{"compound": "amorphous SiO2 with 4.1 OH groups/nm²", "system": "C atom (in C2H5OSb; bonded to 3 H and C) of the adsorbed product of the step O-H* + O-Sb(OEt)2* → (O)2Sb(OEt)* + EtOH (earlier: Sb(OEt)3 binds at O-H and loses OEt as EtOH), surface coverage 0.69 nm⁻²", "method": "r2SCAN on r2SCAN+rVV10 geometries", "remark": "one small patch, and a learned potential made the glass; the surface is metastable, as it has a lower form; the product may have lower forms", "atoms-in-molecules (AIM) charge on C in the ground state [e]": 0.02}